According to r²SCAN, Ti<sub>4</sub>MoIr<sub>3</sub> (No. 139) has a crystallographic density D<sub>x</sub> of 12.01 g/cm^3, a formation energy with respect to competing phases of -16 meV per atom, a cohesion energy of 6.58 eV atom⁻¹ and a N(E<sub>F</sub>) of 0.51 per eV per atom.
At the r²SCAN level, hexagonal SmCu4Be (P-6m2, #187) shows a crystallographic density D<sub>x</sub> of 7.99 g/cm^3, a formation energy with respect to competing phases of 42 meV per atom and a N(E<sub>F</sub>) of 0.62 per eV per atom.
At the r²SCAN level, Lu<sub>2</sub>Ir<sub>5</sub>B<sub>4</sub> (No. 69) shows a crystallographic density D<sub>x</sub> of 15.16 g/cm^3, a formation energy with respect to competing phases of 0 meV per atom, a cohesion energy of 7.06 eV atom⁻¹ and a N(E<sub>F</sub>) of 0.28 per eV per atom.
According to r²SCAN, MgZnSn (F-43m) has a crystallographic density D<sub>x</sub> of 5.35 g/cm^3, a formation energy with respect to competing phases of 22 meV per atom, a cohesion energy of 2.26 eV atom⁻¹ and a N(E<sub>F</sub>) of 0.19 per eV per atom.
According to r²SCAN+rVV10, RhIn<sub>3</sub> (No. 136) has a crystallographic density D<sub>x</sub> of 8.49 g/cm^3, a formation energy with respect to competing phases of -36 meV per atom, a cohesion energy of 3.83 eV atom⁻¹ and a N(E<sub>F</sub>) of 0.19 per eV per atom.
According to r²SCAN, Zr<sub>4</sub>Ru<sub>2</sub>In<sub>5</sub> (No. 10) has a crystallographic density D<sub>x</sub> of 8.12 g/cm^3, a formation energy with respect to competing phases of 23 meV per atom, a cohesion energy of 4.78 eV atom⁻¹ and a N(E<sub>F</sub>) of 0.56 per eV per atom.
At the r²SCAN level, Mg<sub>3</sub>Ti<sub>9</sub>O<sub>20</sub> (No. 8) shows a crystallographic density D<sub>x</sub> of 3.75 g/cm^3, a formation energy with respect to competing phases of 0 meV per atom, a cohesion energy of 6.52 eV atom⁻¹ and a N(E<sub>F</sub>) of 0.19 per eV per atom.
According to r²SCAN, Sc32AlN32 (P-43m) (no spin) has a crystallographic density D<sub>x</sub> of 4.28 g/cm^3, a cohesion energy of 6.47 eV atom⁻¹ and a N(E<sub>F</sub>) of 0.105 per eV per atom.
According to r²SCAN, LaTiGe (P4/nmm) has a crystallographic density D<sub>x</sub> of 6.02 g/cm^3, a formation energy with respect to competing phases of 6 meV per atom, a cohesion energy of 4.89 eV atom⁻¹ and a N(E<sub>F</sub>) of 0.51 per eV per atom.
At the r²SCAN level, KLiCdO<sub>2</sub> (No. 12) shows a crystallographic density D<sub>x</sub> of 4.33 g/cm^3, a formation energy with respect to competing phases of 7 meV per atom and a cohesion energy of 3.33 eV atom⁻¹.
At the r²SCAN level, NaGdGa4 (P-6m2) shows a crystallographic density D<sub>x</sub> of 6.39 g/cm^3, a formation energy with respect to competing phases of 3 meV per atom, a cohesion energy of 3.22 eV atom⁻¹ and a N(E<sub>F</sub>) of 0.06 per eV per atom.
At the r²SCAN+rVV10 level, CrCd4In7Sn4As16 (I-4) shows a crystallographic density D<sub>x</sub> of 5.59 g/cm^3, a formation energy with respect to competing phases of 41 meV per atom, a cohesion energy of 3.06 eV atom⁻¹ and a N(E<sub>F</sub>) of 0.08 per eV per atom.
At the r²SCAN+rVV10 level, Cu3SbSe4 (I-42m) shows a crystallographic density D<sub>x</sub> of 5.85 g/cm^3, a formation energy with respect to competing phases of 2 meV per atom, a cohesion energy of 3.47 eV atom⁻¹ and a N(E<sub>F</sub>) of 0.23 per eV per atom. When it is measured, the density is 6 g/cm³ (298 K, pycnometric).
At the r²SCAN level, Nb<sub>3</sub>VS<sub>6</sub> (No. 182) shows a crystallographic density D<sub>x</sub> of 4.87 g/cm^3, a formation energy with respect to competing phases of -49 meV per atom, a cohesion energy of 5.58 eV atom⁻¹ and a N(E<sub>F</sub>) of 0.04 per eV per atom.
According to r²SCAN, Li<sub>2</sub>AuGe (No. 216) has a crystallographic density D<sub>x</sub> of 7.99 g/cm^3, a cohesion energy of 3.11 eV atom⁻¹ and a N(E<sub>F</sub>) of 0.247 per eV per atom.
At the r²SCAN level, NiRuS<sub>4</sub> (No. 14) shows a crystallographic density D<sub>x</sub> of 5.27 g/cm^3, a formation energy with respect to competing phases of 14 meV per atom and a cohesion energy of 4.35 eV atom⁻¹.
According to r²SCAN, UNiGa (P-62m) has a crystallographic density D<sub>x</sub> of 11.70 g/cm^3, a formation energy with respect to competing phases of -27 meV per atom, a cohesion energy of 4.72 eV atom⁻¹ and a N(E<sub>F</sub>) of 0.51 per eV per atom. Experimentally, it has a density of 11.6 g/cm³ (300 K).
At the r²SCAN level, Y<sub>2</sub>Ti<sub>3</sub>O<sub>9</sub> (No. 62) shows a crystallographic density D<sub>x</sub> of 4.71 g/cm^3, a formation energy with respect to competing phases of 52 meV per atom and a cohesion energy of 6.95 eV atom⁻¹.
At the r²SCAN level, Ta5GaGe2 (I4/mcm) shows a crystallographic density D<sub>x</sub> of 14.10 g/cm^3, a formation energy with respect to competing phases of 24 meV per atom, a cohesion energy of 6.69 eV atom⁻¹ and a N(E<sub>F</sub>) of 0.63 per eV per atom.
According to r²SCAN, HfRu3Ga2 (P-3m1) has a crystallographic density D<sub>x</sub> of 11.80 g/cm^3, a formation energy with respect to competing phases of -30 meV per atom, a cohesion energy of 5.74 eV atom⁻¹ and a N(E<sub>F</sub>) of 0.59 per eV per atom.
According to r²SCAN+rVV10, BaGe<sub>2</sub>O<sub>5</sub> (barium digermanate) (No. 64) has a crystallographic density D<sub>x</sub> of 6.22 g/cm^3, a formation energy with respect to competing phases of -2 meV per atom and a cohesion energy of 5.39 eV atom⁻¹.
At the r²SCAN level, TiVO<sub>3</sub> (No. 161) shows a crystallographic density D<sub>x</sub> of 4.77 g/cm^3, a formation energy with respect to competing phases of -24 meV per atom and a cohesion energy of 6.56 eV atom⁻¹.
According to r²SCAN, InF3 (C2/m) has a crystallographic density D<sub>x</sub> of 4.64 g/cm^3, a formation energy with respect to competing phases of 96 meV per atom and a cohesion energy of 3.97 eV atom⁻¹. Experimentally, InF3 (R-3c) has a cohesive energy of 4.31 eV per atom (heats of formation). Experimentally, InF3 (hexagonal, R-3c) has a density of 4.39 g/cm³ (298 K).
According to r²SCAN+rVV10, In<sub>2</sub>AlSb<sub>3</sub> (No. 119) has a crystallographic density D<sub>x</sub> of 5.26 g/cm^3, a formation energy with respect to competing phases of 8 meV per atom and a cohesion energy of 3.11 eV atom⁻¹.